{"formula": "TiSi₂", "sg": "Cmcm", "case": "Cl at a vacancy trap on the Ti sublattice, Cl coordinated by 8 Si", "xc": "PBEsol on rescaled r2SCAN geometries", "remark": "not checked against measurements", "vacancy trapping energy of interstitial chlorine neglecting zero-point energy (positive when trapping is favorable) [eV]": 3.05, "Cl–vacancy binding energy (relative to interstitial Cl, positive for attraction, with r2SCAN ZPE correction) [eV]": 3.09}
{"formula": "hydroxylated bixbyite In2O3(111), with 3.4 bridging OH per nm²", "case": "reaction O-SnMe3* + H2O → O-SnMe2(OH)* + CH4 (co-reactant's ligand exchange; following O-H* + SnMe4 → O-SnMe3* + CH4; the grafted Sn is bonded to one O of the surface), 1.78 nm² cell", "xc": "transition-state theory on ωB97M-V//r2SCAN+rVV10", "remark": "r2SCAN+rVV10 missed its lab check on barriers; a higher saddle may lie on the way; the barrier may be largely the molecule's release from another site", "log10 r (r in s⁻¹ per free site), from the gas phase at 1 Torr and 200 °C": -6.9, "log10 r (r in s⁻¹ per free site), from the gas phase at 1 Torr and 300 °C": -5.6, "log10 r (r in s⁻¹ per free site), from the gas phase at 1 Torr and 400 °C": -4.6, "lg(k/s⁻¹), adsorbed state → TS, at 100 °C": -10.5, "lg(k/s⁻¹), adsorbed state → TS, at 200 °C": -5.8, "lg(k/s⁻¹), adsorbed state → TS, at 300 °C": -2.6}
{"formula": "otherwise hydrogen-terminated Si(111) surface", "case": "band of the Si-H stretch of SiH bonded to three Si (2 modes per cell) beside the reacting site before the step B2H6(g) → BH3* + BH3(g) (at two neighbouring top atoms (bare Si and bare Si)), 1.2 nm² surface cell", "xc": "r2SCAN+rVV10", "average length of the stretching bonds [angstrom]": 1.495, "k∥ (Cartesian, interatomic, along the bond) [eV/Å²]": 15.9}
{"formula": "B incorporated in place of trivalent Si (bonded to three Si) near the interface of the Al₂O₃/Si(001) stack", "case": "d = 0.9 Å into Si, interface 1: upper Si(001)/Al₂O₃", "xc": "TASK", "remark": "one site in one model; one charge is only metastable; the same calculation in HSE06 missed its lab check", "defect level (-1/-2) above EV of silicon [eV]": 1.37}
{"formula": "α-cristobalite SiO2(101) with 4.9 single silanols per nm²", "case": "C atom (in C2H6AlO; bonded to 3 H and O) of the adsorbed product of the step O-AlMe2* + N2O → O-AlMe(OMe)* + N2 (earlier: AlMe3 monomer binds at O-H and loses Me as CH4), coverage 0.61 per nm²", "xc": "r2SCAN+rVV10", "remark": "the product may have lower forms", "minimum bond distance r_min(C–H) [angstrom]": 1.09, "maximum C–H bond length [angstrom]": 1.10, "carbon–oxygen bond length [angstrom]": 1.42, "z coordinate relative to the highest non-hydrogen atom of the slab without adsorbate [angstrom]": 1.8}
{"formula": "reaction Pt(CH2CHCH2)2(g) + SiH3N(CH3)2(g) → PtSi(s) + 2 CH3CHCH2(g) + CH3NCH2(g) + H2(g)", "xc": "CCSD(T) with measured sublimation enthalpies and rev-vdW-DF2's formation energy of the solid", "298 K reaction enthalpy [eV]": -2.18}
{"formula": "gaseous iPrCp", "case": "name: isopropylcyclopentadienyl radical", "xc": "binary-encounter-Bethe (BEB) theory on Hartree-Fock orbitals with an ωB97M-V threshold", "remark": "not checked against measurements; its ionization threshold is unsure", "Maxwellian-averaged ionization rate coefficient at an electron temperature of 2 eV [m³/s]": 7.1e-16}
{"formula": "gaseous Sb(OH)(OiPr)2", "case": "name: hydroxodiisopropoxoantimony", "xc": "binary-encounter-Bethe (BEB) theory on G0W0 levels//ωB97X-D3(BJ)", "remark": "not checked against measurements", "total cross section for ionization by electron impact at 70 eV [Å²]": 26.9, "total cross section for ionization by electron impact at 100 eV [Å²]": 26.5, "total cross section for ionization by electron impact at 200 eV [Å²]": 21.3, "total cross section for ionization by electron impact at 500 eV [Å²]": 12.6, "total cross section for ionization by electron impact at 1000 eV [Å²]": 7.66}